Computed values

According to HISS+SOC, Ag2CuTi3S8 in R-3m has a calculated VBM–CBM gap of 0.00 eV.
At the ωB97X level, CdZnMg4O6 in C2 shows a calculated VBM–CBM gap of 8.61 eV.
At the HSE06 level, MoTa5 in P4/mmm shows a calculated VBM–CBM gap of 0.00 eV.
According to N12, the (11-20) surface of V4ZnC2S in P-6m2 (4.5 Å film) has a calculated VBM–CBM gap of 0.00 eV.
According to PBEsol, ordered Mg1.5Zn1.5La in R3m has a calculated VBM–CBM gap of 0.00 eV.
At the HSE06 level, Cd3Pb4Te3Se4 in Cm shows a calculated VBM–CBM gap of 0.65 eV.
According to HSE06, MgTe in Pmmn has a calculated VBM–CBM gap of 3.19 eV. Experimentally, MgTe (phase not stated) has a band gap of 3.49 eV.
According to HSE06, Sr2CuCrO3S in P4/nmm has a calculated VBM–CBM gap of 2.60 eV.
At the LDA level, Ca2Sb2O2Se3 in C2/m shows a calculated VBM–CBM gap of 0.00 eV.
According to HSE03, the (110) surface of Ti2VFe in P4/mmm (8.3 Å film) has a calculated VBM–CBM gap of 0.00 eV.
At the HSE12 level, the (110) surface of NbW2Mo in F-43m (4.5 Å film) shows a calculated VBM–CBM gap of 0.00 eV.
According to HSE06, Fe2RuZr3 in P4/mmm has a calculated VBM–CBM gap of 0.00 eV.
At the r²SCAN level, a (101)-oriented surface of CeSbTe in P4/nmm (7.8 Å thick film) shows a calculated VBM–CBM gap of 0.00 eV.
According to r²SCAN, the (001) surface of YRe4Si2 in P42/mnm (8.2 Å film) has a calculated VBM–CBM gap of 0.00 eV.
At the HSEsol level, a sheet of Ga6Te5Se in Cm (1 layer thick) shows a calculated VBM–CBM gap of 2.10 eV.
At the PBEsol level, a (101)-oriented surface of Ti2Sr3O6 in I4/mmm (7.6 Å thick film) shows a calculated VBM–CBM gap of 0.00 eV.
At the PBEsol level, a (10-11)-oriented surface of RaAs2O6 in P-31m (13.9 Å thick film) shows a calculated VBM–CBM gap of 2.94 eV.
According to HSE06, a (110) film of AlYSi (slab thickness of about 7 Å, indexed in the ordered cell, Al atoms nearest the surface replaced with Cd) has a calculated VBM–CBM gap of 0.00 eV.
At the HISS level, Mo2HfN3 in P6322 shows a calculated VBM–CBM gap of 0.00 eV.
At the r2SCAN-L level, ZrSeTe in P21/m shows a calculated VBM–CBM gap of 0.00 eV.
At the r²SCAN level, FrAg3S2 in P-3m1 shows a calculated VBM–CBM gap of 2.38 eV.
At the MS-B86bl level, Zn3Sr4F14 in P-62m shows a calculated VBM–CBM gap of 5.35 eV.
According to PBEsol, the (100) surface of MnRh2Sb in I4/mmm (4.1 Å film) has a calculated VBM–CBM gap of 0.00 eV.
At the PBEsol level, a (001)-oriented surface of GaCsBr4 in Pnma (10.0 Å thick film) shows a calculated VBM–CBM gap of 3.51 eV.